When BaCu$_{2}$Ga (P6$_{3}$/mmc) is calculated with r²SCAN, the plasma frequency ω$_{p}$ is 5.02 eV, the √⟨v_F²⟩ is 6.69 ×10⁵ m/s, the bulk resistivity × electron mean free path is 14.7 ×10⁻¹⁶ Ω m², the smallest principal plasma frequency is 2.05 eV, the maximum plasma frequency is 5.98 eV and the ρ$_{0λ}$ along the best axis is 10.8 ×10⁻¹⁶ Ω m².
We ran r²SCAN on hP12-tungsten diboride (P6$_{3}$/mmc) and found that its Im ε$_{inter}$ at ħω = 3 eV is 14 and its Im ε$_{inter}$ at ħω = 5 eV is 10.
We ran r²SCAN on LaCo2PN (Cmcm) and found that its plasma frequency ω$_{p}$ is 2.44 eV, its √⟨v_F²⟩ is 2.27 ×10⁵ m/s, its bulk resistivity × electron mean free path is 20.7 ×10⁻¹⁶ Ω m², its smallest principal plasma frequency is 1.85 eV, its maximum plasma frequency is 2.99 eV and its ρ$_{0λ}$ along the best axis is 16.1 ×10⁻¹⁶ Ω m².
We ran r2SCAN+rVV10 on AcAgBr$_{5}$Cs (C2/c) and found that its average QTAIM atomic volume of Cs is 40.1 Å3, its average QTAIM atomic volume of Ag is 25.3 Å3, its average QTAIM atomic volume of Ac is 25.7 Å3 and its average QTAIM atomic volume of Br is 43.6 Å3.
When B$_{6}$Fe$_{3}$Sm$_{4}$ (C2/m) is calculated with r²SCAN (remark: 4f moments left out), the logarithmic derivative of the magnetic moment with respect to volume is 1.34 and the bulk modulus is 91.6 GPa.
When NpO2Cl2 (Pnma) is calculated with r²SCAN, the effective mass of holes in the b direction is 48 m_e.
When C$_{10}$H$_{9}$ClN$_{2}$O$_{4}$ (Pc) is calculated with r2SCAN+rVV10, the occupation n_2p per C atom is 2.8, the carbon 2p band centre (filled states only, valence band top at zero) is -4.85 eV, the occupation n_1s per H atom is 0.7, the hydrogen 1s band centre (filled states only, valence band top at zero) is -5.93 eV, the occupation n_2p per O atom is 4.7 and the oxygen 2p band centre (filled states only, valence band top at zero) is -3.08 eV.
When BrF$_{6}$Rb$_{2}$ (C2/m) is calculated with r²SCAN, the nearest-neighbour Br–F distance is 1.89 Å and the nearest-neighbour Rb–F distance is 2.81 Å.
When KTlFeBr5 (C2/c) is calculated with r2SCAN+U+rVV10 shifted to the HSE06 gap, the computed offset of the absorption onset above the band gap is 0.02 eV, the photon energy at which the direct absorption coefficient reaches 10 μm⁻¹ is 2.64 eV, the optical absorption coefficient for vertical transitions at a wavelength of 589 nm is 0.00 per μm and the ideal solar cell efficiency η (thickness L = 0.5 μm, direct absorption) is 11.5 %.
We ran r2SCAN+U on BaCoF$_{5}$ (C2/m) and found that its mean local plus induced spin moment per Co atom is 4 μ_B.
When Au$_{6}$CaCu$_{6}$ (Immm) is calculated with r²SCAN, the Fermi-level density of states is 0.28 per eV per atom.
We ran r2SCAN+rVV10 on Cl$_{6}$Cs$_{5}$In (C2/m) and found that its occupation n_5p per Cs atom is 6.0, its cesium 5p band centre (filled states only, valence band top at zero) is -7.16 eV, its occupation n_5s per In atom is 1.9, its indium 5s band centre (filled states only, valence band top at zero) is -1.88 eV, its occupation n_5p per In atom is 0.7 and its occupation n_3p per Cl atom is 5.8.